| Formula | Space group | Case | Functional | Result |
|---|---|---|---|---|
| CaLaNiCu | #38 | - | GGA-PBEsol | bulk modulus B 50 GPa |
| orthorhombic CaZrO3 | - | (001) surface, thickness t = 11.1 Å | HSE03 | calculated minimum direct band gap 5.207 eV |